Within r²SCAN, the (001) surface plane of SmTc₂Si₂ (I4/mmm, tetragonal) is found to have a surface energy γ of 1.63 J m-2.
Within r²SCAN, MnCoP₂ (Pmn2₁, orthorhombic) is found to have a calculated density of 6.26 g/cm^3, an energy relative to competing phases of 69 meV atom⁻¹, a crystal binding energy relative to isolated atoms of 4.20 eV per atom and a total density of states (TDOS) at E_F of 0.62 per eV per atom.